[ωB97M-V/SMD//B3LYP-D4] second transition state in the aqueous cleavage of the Hf-O bond of HfF3-OSi(OH)3 (a cluster model of a silicate of Hf) by HCl, 3 further explicit waters, etchant at 1 mol/L, its parts already together, a path on which the metal first binds the new group; at this point: Hf-O breaks: Wiberg bond order (WBO) of the hafnium–oxygen bond to the leaving group = 0.11, IAO charge on the central Hf atom = 1.77 e, q_IAO(leaving O) = -0.88 e
[HSE06-D3(BJ)//r²SCAN+rVV10] Si(100)-2×1 with the dangling bond of every dimer atom saturated by one H, etch step (*Si)2(*SiH)SiBr + HBr(g) → (*Si)2SiBr2 + *SiH2 (HBr breaking the Si-Si dimer bond), in-plane cell area of 1.18 nm² (remark: not checked against measurements): relative energy of the product (separated reactants = 0) = -0.68 eV
[r²SCAN-D4/SMD//B3LYP-D4] Si–Ge bond oxidation by peracetic acid in water (SiH2(OH)–Ge(SiH3)3 cluster model of SiGe), with 3 extra water molecules treated explicitly, 1 mol L⁻¹ etchant, oxidation via a multistep mechanism (remark: this method missed its lab check): G_rel of the reactant complex (RC) at 25 °C, with the infinitely separated reactants set to zero = 14.1 kJ mol⁻¹, Gibbs free energy change for forming the intermediate adduct from the separated reactants at 25 °C = 48.3 kJ mol⁻¹, free energy of the second transition state (formation of the Ge-O bond with cleavage of the Si-Ge and O-O bonds) with respect to the isolated reactants at 25 °C = 39.4 kJ mol⁻¹, product-complex free energy at 25 °C, referenced to the free reactants = -406.2 kJ mol⁻¹
[PBEsol] hydroxylated α-cristobalite SiO2(101) (single silanols, 4.9 OH/nm²), band of the bend of OH bonded to Si (the highest in wavenumber of 3 such; one mode per cell) at the reacting site after the step O-H* + Si(nPr)(OMe)3 → O-Si(nPr)(OMe)2* + MeOH, simulation cell of 1.6 nm² (remark: not checked against measurements; the product may have lower forms): infrared intensity per cell for polarization perpendicular to the surface = 15 km/mol